First-principles data

Calculations on tetragonal Hf$_{2}$MgCaO$_{6}$ (P4$_{2}$/nmc) with HSE yield a theoretical least direct gap of 6.12 eV.
Calculations on cubic Pt$_{8}$Hf$_{7}$ScGe$_{8}$ (F-43m) with r²SCAN yield a magnetic moment of 0.0 μB per atom.
With r²SCAN, we obtain for ScNiGa2 (Cmcm) a formation energy of -0.7 eV per atom.
Calculations on rhombohedral InBi$_{3}$Te$_{6}$ (R3m) with HSE yield a theoretical band gap of 0.5 eV.